DFT results

formula  symmetry  method  volume [Å³ per atom]
Ta₂CN  P-3m1, no. 164  HSE06  11.1